Calculated properties

r²SCAN-L run on ZnSiO3 in Ibam, orthorhombic finished: calculated smallest direct gap = 3.818 eV